Computed values

Li2PtH6 (Fm-3m) by r2SCAN → vibrational free energy F_vib at T = 50 K 152 meV/atom, vibrational free energy F_vib at T = 100 K 150 meV/atom, vibrational free energy F_vib at T = 200 K 142 meV/atom, vibrational free energy F_vib at T = 298 K 129 meV/atom, vibrational free energy F_vib at T = 600 K 63 meV/atom, vibrational free energy F_vib at T = 1000 K -66 meV/atom
ZnIn₂Te₂S₂ (P1) by r2SCAN → NLO coefficient d_powder 44.2 pm/V, maximum second-order NLO coefficient d for co-polarized fundamental and SH waves 75.3 pm/V, Miller's rule coefficient Δ 0.178 pm/V
WMoSe₃S (P-6m2) by r2SCAN + spin-orbit coupling (remark: The undoped crystal's own electrons and holes change the coefficient by 10 μV/K or more up to 10¹⁸ per cm³ at 600 K and up to 10¹⁹ at 900 K, and the second set's often at heavier doping and lower temperature too. Those values, of which some even have their sign reversed, hang on the gap, and on giving electrons and holes the same relaxation time. r2SCAN usually makes a gap too narrow. HSE06 gives these bands a gap of 0.79 eV) → thermoelectric power of the undoped crystal parallel to the a axis at 300 K -228 μV K⁻¹, thermoelectric power of the undoped crystal parallel to the a axis at 600 K -173 μV K⁻¹, thermoelectric power of the undoped crystal parallel to the a axis at 900 K -130 μV K⁻¹
La2Pt2O7 (Fd-3m), holes by r2SCAN + spin-orbit coupling (remark: The undoped crystal's own electrons and holes change the coefficient by 10 μV/K or more up to 10¹⁹ per cm³ at 900 K, and the second set's often at heavier doping and lower temperature too. Those values, of which some even have their sign reversed, hang on the gap, and on giving electrons and holes the same relaxation time. r2SCAN usually makes a gap too narrow. HSE06 gives these bands a gap of 2.43 eV; The holes are so heavy that they may hop rather than move in bands, which the calculation assumes) → Seebeck coefficient at 900 K and a carrier concentration of 1e+18 cm⁻³ -339 μV K⁻¹, Seebeck coefficient at 900 K and a carrier concentration of 1e+19 cm⁻³ 610 μV K⁻¹, Seebeck coefficient at 900 K and a carrier concentration of 1e+20 cm⁻³ 481 μV K⁻¹, Seebeck coefficient at 900 K and a carrier concentration of 1e+21 cm⁻³ 282 μV K⁻¹